First-principles data

compound; space group; method; result
BaSi6N8; Imm2; r2SCAN meta-GGA; "a-axis electron effective mass 1.1 m_e; electron effective mass along b 1.2 m_e; electron effective mass m_e* along the c direction 2.0 m_e"
HoTbRb2Te4; P2/m, #10; r2SCAN+rVV10; "electron effective mass along b 0.42 m_e; effective mass of electrons at an angle of 2° to the crystallographic a axis 0.43 m_e; electron effective mass at 2° from the normal to the ab plane 0.72 m_e"
Os2SrO8; C2/m, #12; r2SCAN+rVV10; "average Sr Bader charge 1.73 e; average Os Bader charge 2.63 e; average O Bader charge -0.87 e"
AgFr5PoO2; P4/mmm, #123; r2SCAN+rVV10; "minimum silver–oxygen bond distance d_min 2.01 Å; minimum francium–oxygen bond distance d_min 2.98 Å; minimum francium–polonium bond distance d_min 4.08 Å"
WYO4Cl; C2/m, #12; r2SCAN meta-GGA; "average Y Bader charge 2.32 e; average W Bader charge 3.00 e; average O Bader charge -1.14 e; average Cl Bader charge -0.76 e"
Nb2Ti4C3P3; C2/c, #15; r2SCAN meta-GGA; heat of formation -1.09 eV atom⁻¹
NbHfS4; C2/m, #12; r2SCAN+rVV10; "minimum niobium–sulfur bond distance d_min 2.48 Å; minimum hafnium–sulfur bond distance d_min 2.52 Å"
FeZrAs2; P4/nmm, #129; r2SCAN meta-GGA; "minimum iron–arsenic bond distance d_min 2.53 Å; d_NN(As–As) 2.65 Å; minimum zirconium–arsenic bond distance d_min 2.82 Å"
RhCo3; P63/mmc, #194; r2SCAN meta-GGA; "average Co Bader charge 0.18 e; average Rh Bader charge -0.53 e"
Sr3BrCl5; C2/m, #12; r2SCAN+rVV10; heat of formation -2.77 eV atom⁻¹
C14H34B18CoOS4; P1, #1; r2SCAN+rVV10; "number of 2p electrons per carbon atom in filled states 2.8; C 2p-band center vs. VBM (occupied states) -6.22 eV; number of 2p electrons per oxygen atom in filled states 4.9; O 2p-band center vs. VBM (occupied states) -4.81 eV; number of 3p electrons per sulfur atom in filled states 3.7; S 3p-band center vs. VBM (occupied states) -5.01 eV"
InAu4Ag4; I4/mmm, #139; r2SCAN meta-GGA; "imaginary dielectric function ε_2 (interband only) at 0.5 eV 116; imaginary dielectric function ε_2 (interband only) at 0.75 eV 37; imaginary dielectric function ε_2 (interband only) at 1 eV 20; imaginary dielectric function ε_2 (interband only) at 1.25 eV 8.8; imaginary dielectric function ε_2 (interband only) at 1.5 eV 5.7; imaginary dielectric function ε_2 (interband only) at 2 eV 3.4"